First-principles data

[rVV10] AsCd2PSe6 [R3]: average electron effective mass = 0.15 m₀
[LDA] As3Nb4O16P [P1]: average electron effective mass = 2.82 m₀
[GGA-PBEsol] BaLi2GeSe4 [I-42m]: average electron effective mass = 0.37 m₀
[rev-vdW-DF2] GeBiSbTe4 [R3m] (remark: doubtful): average electron effective mass = 0.14 m₀